First-principles data

Within r2SCAN, NiAs-type CoSb (space group P63/mmc) is found to have an ε2^inter(0.5 eV) of 63, an ε2^inter(0.75 eV) of 52, an ε2^inter(1 eV) of 40, an ε2^inter(1.25 eV) of 28, an ε2^inter(1.5 eV) of 22 and an ε2^inter(2 eV) of 14.